DFT results

Si(100)-(2×1) surface with all dimers doubly occupied by Cl (one per dimer atom), recoil ejection of SiCl from the surface, SiCl group with 3 Si–Si bonds to the solid and its Si at 1.94 Å below the outermost atom, launched as a whole with 9.525 eV along the outward normal, 1.18 nm² surface cell, T = 0 K, single trajectory | r²SCAN molecular dynamics | ΔPE at 9.72 fs: 0.94 eV | ΔPE at 20.2 fs: 2.77 eV | ΔPE at 33.86 fs: 4.80 eV | ΔPE at 50.64 fs: 6.03 eV | ΔPE at 69.3 fs: 6.54 eV | ΔPE at 91.64 fs: 6.56 eV
clean (111) surface of platinum, one impact of a neutral 4 eV Xe atom, polar angle of incidence 45°, impact parameters of 1.69 Å and 0.41 Å with respect to two first-layer Pt atoms, surface temperature 0 K, depth counted downward from the top host atom | r²SCAN molecular dynamics (remark: one trajectory, not a mean) | ΔPE at 467 fs: 0.56 eV